First-principles data

Task: estimate the SCAN+rVV10 result for monoclinic PdFe5Pt (Cm, no. 8) (remark: doubtful: it includes the strain energy of another functional's geometry).
Answer: excess enthalpy over a mechanical mixture of C2/m PdPt6 and C2/m PdFe6 -133.0 meV per atom

Q: What does SevenNet-0 (machine-learned potential) give for monoclinic PdFePt5 (Cm, no. 8) (remark: doubtful: the cell and its end members may not have kept one structure)?
A: The excess enthalpy over a mechanical mixture of C2/m PdPt6 and C2/m PdFe6 is -22.78 meV per atom.